Computed values

Q: What does TASK give for an N dangling bond (backed by two Si) with added F near the interface of Si3N4 on the polar faces of Al0.25Ga0.75N (4.6 Å into the amorphous Si3N4 from interface 2, the N face, (000-1), of Al0.25Ga0.75N against Si3N4) (remark: one site in one model; shallow levels aren't counted; a lower structure may be missing; the passivant doesn't stay bonded at the defect; the defect moves or rebonds away from this site; a nearby site is lower; a lower state of another sort isn't counted; the carrier is trapped on other atoms nearby)?
A: The equilibrium charge state with E_F = E_VBM of Al0.25Ga0.75N is 1 e and the stable defect charge state at E_F = E_C of Al0.25Ga0.75N is -2 e.